DFT results

- GaAl4As4Sb [I-4m2]: r²SCAN electron effective mass 0.16 electron masses
- CsLiHgSe2 [I-4m2]: PBEsol electron effective mass 0.14 electron masses
- Cs2ThSnS4 [P2/m]: r²SCAN+SOC electron effective mass 0.67 electron masses
- MgSbAs [I2_12_12_1]: HSE12s electron effective mass 0.19 electron masses
- MgHg2BeTe4 [P-4m2]: TPSS electron effective mass 0.09 electron masses
- SnPt3S8 [C2/m]: OFR2 electron effective mass 0.43 electron masses
- Cd3SbCl3 [Pm]: r²SCAN electron effective mass 0.23 electron masses
- SnC5Si2 [I-4]: TASK electron effective mass 0.53 electron masses
- K2Mg2SbP [P4mm], superlattice, 1/1 stacking: r²SCAN electron effective mass 0.25 electron masses
- SrPtO3 [Cmcm]: PBEsol electron effective mass 1.22 electron masses
- Zn5S4Se [R3m]: LDA electron effective mass 0.15 electron masses
- Ag2Al2Se3Te [C2]: optB86b-vdW electron effective mass 0.12 electron masses
- Al3GaO4 [C2]: r²SCAN+D3(BJ)-ATM (remark: doubtful) electron effective mass 0.84 electron masses
- Al3PAsSb [P3m1]: HSE06 electron effective mass 0.33 electron masses
- Al3P2As [P-4m2]: SCAN (remark: doubtful) electron effective mass 0.33 electron masses
- MgCdZn3Te5 [R3m]: BLYP electron effective mass 0.07 electron masses
- Ba2AgSb [R3m]: WC electron effective mass 0.33 electron masses
- Ba4CaO5 [I4/m]: r²SCAN (remark: doubtful) electron effective mass 0.56 electron masses
- Cd2BeZnS3Se [Pm]: PBEsol electron effective mass 0.16 electron masses
- MgCdO2 [I-42d]: mBJ electron effective mass 0.40 electron masses
- SnAs2O6F2 [P-3m1]: GAM electron effective mass 0.43 electron masses
- SrSnN2O8 [C2/m]: r²SCAN+D3(BJ)-ATM electron effective mass 0.66 electron masses
- TiSiC2 [P-4m2]: LDA electron effective mass 0.49 electron masses
- Pb2HgSSe2 [P3m1]: r²SCAN electron effective mass 0.14 electron masses
- Ga2Al2BP5 [R3m]: HSE06 electron effective mass 0.23 electron masses
- KLiBe2As2 [P-3m1]: MS0 electron effective mass 0.52 electron masses
- Na3Ba2CaP2Bi [Amm2]: r²SCAN+D4 electron effective mass 0.41 electron masses
- In4Al3N7 [R3m]: r²SCAN electron effective mass 0.13 electron masses
- Cs4KH5 [R-3m]: r²SCAN (remark: doubtful) electron effective mass 0.50 electron masses
- LiCo2GaSe4 [I-42m]: SCAN+rVV10 electron effective mass 1.69 electron masses
- ScWN3 [Pmc2_1]: mTASK electron effective mass 0.61 electron masses
- Sn2Te5 [C2/m]: HSE06 (remark: doubtful) electron effective mass 0.20 electron masses